Simulation summary

In3Ga2As3Sb2 (Imm2), (100) surface, 4.3 Å film by DFT-HSE06 -> calculated direct band gap 1.305 eV
SnRuLa (C2/m) by DFT-PBEsol -> elastic Debye temperature θ_D 246.4 K
cesium strontium chloride (100) (P4/mbm), 3.9 Å thick film by r2SCAN+D3(BJ) (remark: doubtful: it includes the strain energy of another functional's geometry) -> specific surface energy 0.33 J/m²
Al₈Mo₃ (C2/m), Sn_Al defect (site 2 of 4), 1-in-24 replacement by AM05 -> density of states within about 0.4 eV of the Fermi energy 0.233 states/eV per atom
Mg4YPt2 (P42/mnm) by HISS -> density of states within about 0.4 eV of the Fermi energy 0.406 states/eV per atom
MgSc2Zn (P4mm) by DFT-PBEsol -> frequency of the lowest Γ-point optical mode (negative values denote imaginary frequencies) 126.2 cm-1
MgCd2STeSe (C2/c) by DFT-r2SCAN -> ρ 5.783 g/cm³, average nearest-neighbor distance 2.715 Å, cell parameter a 6.945 Å, cell parameter along the b axis 12.26 Å, c 6.975 Å, conventional-cell β 109.3 degrees
Bi₂Sc₄O (100) (I4/mmm), 4.3 Å thick film by DFT-r2SCAN -> specific surface energy 1.03 J/m²